Calculated properties

amorphous GeO2, interstitial C, mean over sites by r²SCAN (remark: the same calculation in HSE06 failed its lab check; a learned potential made the glass) → acceptor ionization energy (0/-) 4.05 eV